Computed values

1. ferroelectric Pca2_1 Hf0.5Zr0.5O2(001) film sandwiched between Ti-terminated TiN(111) electrodes under short-circuit conditions, 8 cation planes thick, ordered alloy, rock-salt TiN strained to fit the film, abrupt single-domain model, polarization counted from cubic fluorite, polarized from bottom to top, with one added H atom between cation planes 3 and 4 from the bottom, one per 79 Å², neutral cell, planes counted from the interface that the polarization points away from: r²SCAN+rVV10 (remark: not checked against measurements; the film became distorted at an interface) defect-induced band shift in cation layer 7 with respect to the Fermi level -0.05 eV, defect-induced band shift in cation layer 8 with respect to the Fermi level -0.01 eV
2. tetragonal (P42/nmc) Hf0.5Zr0.5O2 co-doped with 6.25 at.% Ge and 6.25 at.% Ce (cation basis), cell and ions relaxed to zero stress, single Hf14Zr14Ge2Ce2O64 SQS cell: r²SCAN+rVV10 effective coordination number of Ce 7.8, average length of bonds to Ce 2.304 Å, effective coordination number of O 3.2, average length of bonds to O 2.112 Å
3. clean (111) surface of iridium, band of the antisymmetric C-H stretch of CH2 bonded to C and Ir (one mode per cell) at the reacting site before the step ZnEt* → Zn* + Et* (earlier: ZnEt2 dissociates at its bond to Et), 1.0 nm² per periodic cell: DFT-PBEsol average length of the bonds undergoing the stretching vibration 1.105 Å
4. clean (0001) surface of ruthenium, C atom (bonded to 3 H and Si) of intact adsorbed SiMeCl3, surface coverage 0.99 nm⁻²: RPBE ΔSCF on r²SCAN+rVV10 geometries (remark: its lab check passed, but had no case like this; at best metastable, as a reacted form is lower) EB(C 1s) (EF = 0, calibrated to one experimental line) 284.74 eV
5. SnSSe (Se-Sn-S from the bottom) on ZrS2 bilayer as its top layer slides from the AbC AcB into the AbC BaC stacking, atomic planes listed from the bottom, A/B/C for anions, layers strained to share one in-plane unit cell: DFT (LDA) (remark: not checked against measurements) lattice parameter 3.650 Å, change in the vacuum-to-vacuum electric potential difference, top minus bottom -87.4 mV, switchable out-of-plane polarization P_2D (half the absolute change in dipole per area) 0.387 pC/m, sliding barrier out of AbC AcB stacking 27.60 meV per unit cell, sliding barrier per unit area out of AbC AcB stacking 2.392 meV/Å^2, sliding barrier out of AbC BaC stacking 2.91 meV per unit cell
6. amorphous In-Zn oxide (In:Zn = 2:1), In atom (with a share of the trapped electrons; neighbours O at 2.13, 2.27, 2.28, 2.34 and 2.43 Å; nearest metal In at 2.88 Å; 1.66 Å from the defect) at an O vacancy (charge 0; the missing O was bonded to 3 In; nearest metals In at 1.3 Å, In at 1.7 Å, In at 3.4 Å, Zn at 3.5 Å and In at 3.5 Å): DFT (r2SCAN) (remark: not checked against measurements; a learned potential made the glass; the structure isn't a minimum in HSE06; it may ionize in a larger cell; includes a lasting rearrangement of the glass; with the core hole its sign may differ) initial-state In 1s core-level binding energy shift relative to the In average in the defect-free film 0.04 eV, In 1s binding energy shift in the initial-state approximation, relative to the same atom without the defect 0.12 eV
7. amorphous In-Ga-Zn oxide (In:Ga:Zn = 5:1:3), In atom (with a share of the trapped electrons; neighbours O at 2.08, 2.12, 2.17 and 2.59 Å; nearest metal In at 3.03 Å; 1.7 Å from the defect) at an O vacancy (charge 0; the missing O was bonded to 2 In, 1 Ga and 1 Zn; nearest metals In at 1.7 Å, In at 1.9 Å, Zn at 2.6 Å, Ga at 3.2 Å and Ga at 3.3 Å): DFT (r2SCAN) (remark: a learned potential made the glass) number of s electrons gained within the atom's sphere on introducing the defect 0.09
8. indium-doped ZrO2, antipolar orthorhombic phase (Pbca), 6.25% of cation sites doped, 1.56% of oxygen sites vacant as compensation, in-plane lattice fixed to the polar phase's (001) plane at 0% biaxial strain, most stable orientation of this phase, one Zr30In2O63 special quasirandom structure: r²SCAN+rVV10 effective coordination number of In 6.3, average length of bonds to In 2.183 Å, effective coordination number of Zr 6.8, average length of bonds to Zr 2.146 Å, effective coordination number of O 3.4, average length of bonds to O 2.146 Å
9. bilayer of H-MoSeTe (Te-Mo-Se from the bottom) on H-MoSeTe (Se-Mo-Te from the bottom) with its upper layer shifted 5/6 of the cell's long diagonal from AbA AcA stacking, sites lettered from the bottom, anions in capitals, AbA BaB is at 1/3: r²SCAN+rVV10 (remark: not checked against measurements) stacking energy relative to AbA BaB 61.48 meV per unit cell, vertical distance between the nearest atomic planes of adjacent layers 4.042 Å
10. aqueous cleavage of the Si-As bond of SiF3-AsH2 (a cluster model of arsenic-doped silicon) by F⁻, plus 3 explicit H2O, etchant conc. 1 M, proceeding associatively: B3LYP-D4/C-PCM (remark: this method missed its lab check) G(top) − G(bottom) at 25 °C for the two points that set the ωB97M-V barrier 69.5 kJ/mol
11. gas-phase dissociative electron attachment e⁻ + Ti(OMe)4(OMe2) → Ti(OMe)3(OMe2)⁻ (as loosely held pieces) + OCH3: r²SCAN-D4//ωB97X-D3(BJ) (remark: not checked against measurements) 0 K thermochemical threshold energy 4.22 eV
12. layered hexagonal (held flat) AlN with P on 4.17% of the anion sites, stress-free, Al48P2N46 cell: r²SCAN+rVV10 (remark: the same calculation in HSE06 missed its lab check) calculated E_gap (counting any defect levels) 3.44 eV